Calculated properties

At the HSE06 level, Au2HgSnSSe3 (space group Cm) (remark: doubtful: the gap is so narrow that the bands may be inverted) shows an average electron effective mass of 0.08 m0. According to HSE06, ZnMn2TiO6 (space group R3, rhombohedral) (remark: doubtful) has an average electron effective mass of 2.48 m0. According to r2SCAN, In2C3N6 (space group C2/m, monoclinic) has an average electron effective mass of 0.62 m0. At the r2SCAN level, ScGa2N3 (space group Amm2, orthorhombic) (fixed ScAl2N3 cell) shows an average electron effective mass of 0.20 m0. At the HSE06 level, Li3VO4 (space group P2/c) (on the lattice of Li3NbO4) shows an average electron effective mass of 3.15 m0. At the HSE06 level, Ta4Ir5P5 (space group I-4) (at 6 GPa) (remark: doubtful) shows an average electron effective mass of 0.48 m0. According to PBEsol, HgPb3S3Se (space group R3m, rhombohedral) (remark: doubtful) has an average electron effective mass of 0.22 m0. At the rev-vdW-DF2 level, ScHSSe (space group Cmc21, orthorhombic) ((010) in-plane biaxial strain of +2%) shows an average electron effective mass of 0.93 m0. At the r2SCAN level, SrBrCl (space group Cmmm) shows an average electron effective mass of 0.41 m0. At the GLLB-SC level, Cd6TiO8 (space group Fm-3m, cubic) (at 6 gigapascals) (remark: doubtful: the differences between the cells may be largely numerical noise or rounding) shows an average electron effective mass of 0.26 m0. According to AK13, InGa2Al3As6 (space group P3m1) has an average electron effective mass of 0.21 m0. According to r2SCAN, Zn2TiO4 (space group P4322) (+1.5% biaxial strain in the (001) plane, other dimensions held) has an average electron effective mass of 1.65 m0. At the MGGAC level, AgLaSe2 (space group R-3m) shows an average electron effective mass of 0.98 m0. At the LDA level, C3H3BrN2S3 (space group P21/m) (remark: doubtful) shows an average electron effective mass of 3.75 m0. At the PBEsol level, germanium carbide (space group P3m1, trigonal) shows an average electron effective mass of 0.45 m0. According to r2SCAN, Cs4RbLiO2Se (space group P4/mmm, tetragonal) has an average electron effective mass of 0.40 m0. At the PBEsol level, zinc blende beryllium sulfide shows an average electron effective mass of 0.36 m0. At the r2SCAN+D3(BJ) level, PtS2Cl6 (space group P-1, triclinic) (at 4 gigapascals) shows an average electron effective mass of 0.66 m0. According to GLLB-SC, C2H6Mg (space group P21/c) has an average electron effective mass of 0.51 m0. According to r2SCAN, Sr4AgAuO6 (space group Cmcm, orthorhombic) (at 20 gigapascals) (remark: doubtful: the result may have an error that comes from the set-up or the analysis) has an average electron effective mass of 0.78 m0. At the r2SCAN+D3(BJ)-ATM level, LiH4PCO3 (space group P21/c) shows an average electron effective mass of 0.61 m0. According to HSE06, M'-YTaO4 (space group P2/c) has an average electron effective mass of 1.64 m0. At the r2SCAN level, Pb2Mg2SeTe3 (space group P-4m2) shows an average electron effective mass of 0.75 m0. At the PBEsol level, Na2Nb2Se3Te (space group P3m1, trigonal) shows an average electron effective mass of 0.52 m0.